| formula | symmetry | system | theory | remark | result |
|---|---|---|---|---|---|
| Ag2SiTe3 | Imm2 | (0 1 0) surface, 6.5 Å film | HSEsol+SOC | - | ionization energy 4.96 eV |
| RuNiCu4Al6 | P4mm | neutral Ru on the Cu site (site 2 of 4), 48-atom cell | r2SCAN | - | mean radial displacement of the defect's first coordination shell (positive outward) 0.002 angstrom; greatest distance moved by any host atom 0.048 angstrom |
| RbKNaCuF6 | F-43m | - | PBEsol | - | V/N 14.4 Å3/atom |
| CdHg3Zn2S6 | P3m1 | - | r2SCAN+rVV10 | - | formation energy per atom -0.58 eV per atom |
| ordered Cs0.5Rb0.5MnBr3 | P-6m2 | - | PBEsol | not the ground state | V/N 30.9 Å3/atom |
| In4AlAs3Sb2 | R3m | - | r2SCAN | - | D(E) averaged from about 0.4 eV below to about 0.4 eV above EF 0.044 states/eV per atom |
| Ba5TaN4F2 | Cm | N-site P (4-fold site), 1 in 12 | PBEsol | doubtful: it relaxed to a cell whose proportions differ from the given one's by over 8% | D(E) averaged from about 0.4 eV below to about 0.4 eV above EF 0.301 states/eV per atom |
| ordered GaTe0.125Se0.625S0.25 | P3m1 | neutral Se self-interstitial, 48-atom cell, from the pure elements | PET-OMAD-S+D3(BJ) (machine-learned potential) | doubtful | E_f 0.97 eV |
| Ba2Ta2O7 | C2/m | - | r2SCAN | - | calculated band gap 4.70 eV |
| Sr4Pt3P | Pmm2 | - | GAM | - | D(E) averaged from about 0.4 eV below to about 0.4 eV above EF 0.371 states/eV per atom |
| inverse Heusler Fe2CoAl | - | (1 1 0) surface, 9.9 Å film | r2SCAN | - | work function Φ 4.68 eV |
| ordered ZrTa0.5Nb0.5Te4 | P-3m1 | Te-site Bi (site 1 of 4), 1 in 24 | TASK | - | D(E) averaged from about 0.4 eV below to about 0.4 eV above EF 0.415 states/eV per atom |
| ilmenite-type NaMnCl3 | - | (10-11) surface, 16.2 Å film | PBEsol | - | electron affinity (EA) 3.42 eV |
| K3InCl6 | R-3 | neutral vacant Cl site, 30-atom cell | TASK | - | net spin magnetization integrated over the cell 1 μB; largest on-site spin moment 0.403 μB |
| ordered ZrS1.25Se0.25Te0.5 | Pm | ultrathin sheet, 1 layer | LDA | - | calculated band gap 0.00 eV |
| Li3CuCl4 | R3m | - | PBEsol | - | softest optical mode frequency at q = 0 (negative if unstable) 33.69 cm-1 |